Computed values

a search for surface states (r²SCAN) gives ZnAlAsSe (space group Pmn21) a calculated energy range of the band gap covered by surface states of 0.01 eV, a calculated in-gap extent of occupied surface states above the bulk VBM of 0.01 eV and a calculated extent of unoccupied surface states into the band gap of 0.00 eV.